{"compound": "VCo2Ga", "space_group": "Fm-3m", "method": "r2SCAN meta-GGA", "elastic Debye temperature [K]": 522.2}
{"compound": "Pb2Zn3Te5 (lead zinc telluride)", "space_group": "R3m, #160", "system": "under 3 GPa", "method": "r²SCAN0", "calculated smallest direct gap [eV]": 2.207}
{"compound": "HfPtGe (hafnium platinum germanide)", "space_group": "Pnma, #62", "system": "+0.5% (010) biaxial strain", "method": "HSE06 hybrid DFT", "calculated band gap [eV]": 0.00}
{"compound": "Mg4Pd3Zn", "space_group": "R-3m", "method": "r2SCAN meta-GGA", "density of states within about 0.2 eV of the Fermi level [states/eV per atom]": 0.337}
{"compound": "intermetallic TaCo2", "space_group": "Fd-3m, #227", "system": "ferromagnetic", "lab value": "TaCo2 (α, MgZn2 type, P63/mmc): density 12.73 g/cm³ (X-ray density, X-ray diffraction); TaCo2 (β, f.c.c., Fd-3m): a = 6.729 Å", "method": "DFT (PBEsol)", "lattice constant a [Å]": 6.638, "density [g/cm³]": 13.57, "mean distance to the nearest neighbour [Å]": 2.482}
{"compound": "CaSiS3", "space_group": "Pm-3m, #221", "method": "DFT (PBEsol)", "formation energy [eV/atom]": -0.86}
{"compound": "MgZnSe2 (magnesium zinc selenide)", "space_group": "R3m, #160", "method": "HSE06 hybrid DFT", "calculated band gap [eV]": 2.69}
{"compound": "TaNbO5 (tantalum niobium oxide)", "space_group": "Pm, #6", "system": "under 10 GPa", "method": "GW (G0W0@PBE)", "calculated smallest direct gap [eV]": 4.540}
{"compound": "Gd2O3 (gadolinium oxide)", "space_group": "P-4m2, #115", "method": "r2SCAN meta-GGA", "remark": "doubtful: it includes the strain energy of another functional's geometry", "energy relative to the C2/m structure [meV/atom]": 213.9}
{"compound": "C3S8", "space_group": "P-1, #2", "system": "under 4.5 GPa", "method": "DFT-LDA", "calculated band gap [eV]": 0.64}
{"compound": "Cr3FeCo4", "space_group": "I4/mmm", "system": "-3% biaxial strain in the (001) plane", "method": "PET-OMat-S (machine-learned potential)", "volume [Å³/atom]": 10.4}
{"compound": "intermetallic Sr2In6Cd", "space_group": "P-3m1, #164", "method": "DFT (PBEsol)", "bulk modulus [GPa]": 42}
{"compound": "ZrW2S5Te", "space_group": "Cm, #8", "method": "r²SCAN+rVV10", "remark": "doubtful", "hole mass (harmonic mean over directions) [m_e]": 2.040}
{"compound": "TlNiF3", "space_group": "Pm-3m", "system": "on the lattice of TlPdF3", "method": "HSE06 hybrid DFT", "shear modulus (Hill average) [GPa]": 23.69, "Young's modulus (Hill average) [GPa]": 60.04, "elastic constant C11 [GPa]": 63.79, "elastic constant C12 [GPa]": 32.49, "elastic constant C44 [GPa]": 31.29, "largest spin moment on one atom [μB]": 1.849}
{"compound": "TiHfGe2O8", "space_group": "I-4, #82", "system": "-1.6% (001) biaxial strain", "method": "DFT (PBEsol)", "volume [Å³/atom]": 9.6}
{"compound": "Sr2HfBiO6 (strontium hafnium bismuth oxide)", "space_group": "P2_1/c, #14", "method": "r2SCAN meta-GGA", "reflectance at 589 nm [%]": 23.26, "refractive index at 589 nm": 2.620, "extinction coefficient at 589 nm": 0.743, "refractive index at 193 nm": 2.686, "extinction coefficient at 193 nm": 0.935}
{"compound": "intermetallic Au3Ga", "space_group": "R3, #146", "method": "DFT (PBEsol)", "density of states within about 0.4 eV of the Fermi level [states/eV per atom]": 0.237, "energy relative to the Immm structure [meV/atom]": 22.31}
{"compound": "WV2S2Se4", "space_group": "P3m1", "system": "spins ferromagnetic", "method": "rev-vdW-DF2", "density of states within about 0.4 eV of the Fermi level [states/eV per atom]": 0.362, "spin polarisation near the Fermi level [%]": -5.21, "largest spin moment on one atom [μB]": 0.804}
{"compound": "CdHgZnS3 (cadmium mercury zinc sulfide)", "space_group": "P3m1, #156", "method": "HSE06 hybrid DFT", "calculated band gap [eV]": 1.28}
{"compound": "RhPd3", "space_group": "Pmmn", "system": "on the lattice of RhNi3", "method": "DFT-LDA", "density of states within about 0.2 eV of the Fermi level [states/eV per atom]": 1.689}
{"compound": "Y3PdIn5", "space_group": "P-62m", "system": "-1.5% uniaxial strain along [1-100]", "method": "HISS", "calculated band gap [eV]": 0.00}
{"compound": "HgZnSi2P4", "space_group": "I-4, #82", "method": "PET-OMat-S (machine-learned potential)", "shear modulus (Hill average) [GPa]": 46.32, "Young's modulus (Hill average) [GPa]": 116.1, "elastic constant C11 [GPa]": 122.0, "elastic constant C12 [GPa]": 55.19, "elastic constant C13 [GPa]": 58.96, "elastic constant C33 [GPa]": 115.8}
{"compound": "Mg4As2N", "space_group": "I4/mmm", "method": "HSE03", "calculated band gap [eV]": 0.00}
{"compound": "YCuF6 (yttrium copper fluoride)", "space_group": "R-3, #148", "method": "LDA+U", "net magnetic moment [μB/atom]": 0.25}
{"compound": "Na2BeSnP2 (sodium beryllium tin phosphide)", "space_group": "P3m1, #156", "method": "HSE06 hybrid DFT", "formation energy [eV/atom]": -0.41}
{"compound": "RbLiMoO4 (rubidium lithium molybdenum oxide)", "space_group": "P31c, #159", "system": "-0.5% (0001) biaxial strain", "method": "DFT (PBEsol)", "volume [Å³/atom]": 17.8}
{"compound": "CH8N4O4Te", "space_group": "P-1, #2", "method": "r²SCAN+rVV10", "mean electron effective mass [m_e]": 0.97}
{"compound": "MoMnAs (molybdenum manganese arsenide)", "space_group": "P-43m, #215", "method": "PET-OMat-S (machine-learned potential)", "transverse speed of sound in a polycrystal [km/s]": 2.724, "elastic Debye temperature [K]": 364.0}
{"compound": "C10H6O6", "space_group": "C2/c, #15", "system": "under 3 GPa", "method": "SOGGA11", "calculated smallest direct gap [eV]": 2.283}
{"compound": "ScAl2C6 (scandium aluminum carbide)", "space_group": "P6/mmm, #191", "system": "in the ScAl2B6 lattice", "method": "DFT (PBEsol)", "density of states within about 0.2 eV of the Fermi level [states/eV per atom]": 0.364}
{"compound": "Ba2Pt2Pd2P3 (barium platinum palladium phosphide)", "space_group": "I-4m2, #119", "method": "r2SCAN meta-GGA", "density of states within about 0.2 eV of the Fermi level [states/eV per atom]": 0.385}
{"compound": "CsHgBr3", "space_group": "Pm-3m", "method": "optB88-vdW", "formation energy [eV/atom]": -1.50}